r2SCAN predicts that the Pb(As) defect in Pt5NiAs (Pmmm) (1 in every 4 substituted) has an average DOS within approximately ±0.4 eV of the Fermi level of 0.856 states/eV per atom, a total magnetization of the cell of 0.000 μB and a max. atomic spin moment m_s of 1.106 μB.

EV93 predicts that Ca3NiGa3 (P-1) has an average DOS within approximately ±0.4 eV of the Fermi level of 0.647 states/eV per atom.